Computed values

PBEsol against the same mixture run on Li5Ga2 (space group R-3m), compare: mixture finished: energy in PBEsol above the mixture of its competing phases = -1 meV per atom
PBEsol against the same mixture run on cubic perovskite lithium barium fluoride, compare: mixture finished: energy in PBEsol above the mixture of its competing phases = 1 meV per atom
PBEsol against the same mixture run on Rb₂Sc₂SnSe₅ (space group #11), compare: mixture finished: energy in PBEsol above the mixture of its competing phases = 28 meV per atom
PBEsol against the same mixture run on LaRh₃B₂ (space group #191), compare: mixture finished: energy in PBEsol above the mixture of its competing phases = -6 meV per atom
PBEsol against the same mixture run on Pd₃PbBiS₂ (space group #166), compare: mixture finished: energy in PBEsol above the mixture of its competing phases = 10 meV per atom
PBEsol against the same mixture run on ThIrGe (space group Pnma), compare: mixture finished: energy in PBEsol above the mixture of its competing phases = -25 meV per atom
PBEsol against the same mixture run on solid hydrogen peroxide (H2O2) (space group P41212), compare: mixture finished: energy in PBEsol above the mixture of its competing phases = 240 meV per atom
PBEsol against the same mixture run on Ti₂RhIrBi₂ (space group #115), compare: mixture finished: energy in PBEsol above the mixture of its competing phases = 63 meV per atom
PBEsol against the same mixture run on NaLuS₂ (sodium lutetium sulfide) (space group #166), compare: mixture finished: energy in PBEsol above the mixture of its competing phases = -163 meV per atom
PBEsol against the same mixture run on NaVWO6 (space group P3), compare: mixture finished: energy in PBEsol above the mixture of its competing phases = 31 meV per atom
PBEsol against the same mixture relaxed again run on Lu₃Ni₂TaO₉ (space group #19), compare: mixture finished: energy in PBEsol above the mixture of its competing phases = 32 meV per atom
PBEsol against the same mixture run on Hf₉S (space group #187), compare: mixture finished: energy in PBEsol above the mixture of its competing phases = 24 meV per atom
PBEsol against the same mixture run on La(CN2)I (space group P21/m), compare: mixture finished: energy in PBEsol above the mixture of its competing phases = 12 meV per atom
PBEsol against the same mixture run on Ra2BaPtPo2 (space group P-3m1), compare: mixture finished: energy in PBEsol above the mixture of its competing phases = 98 meV per atom
PBEsol against the same mixture run on ThRu₃Si₂ (space group #191), compare: mixture finished: energy in PBEsol above the mixture of its competing phases = 47 meV per atom
PBEsol against the same mixture run on Ni₂AlSi (space group #194), compare: mixture finished: energy in PBEsol above the mixture of its competing phases = -9 meV per atom
PBEsol against the same mixture run on GeB₄O₈ (space group #15), compare: mixture finished: energy in PBEsol above the mixture of its competing phases = 64 meV per atom
PBEsol against the same mixture run on Co4ZnAl3 (space group Im-3m), compare: mixture finished: energy in PBEsol above the mixture of its competing phases = 7 meV per atom
PBEsol against the same mixture run on Li₄Fe₂Ti₂O₉ (space group #65), compare: mixture finished: energy in PBEsol above the mixture of its competing phases = 68 meV per atom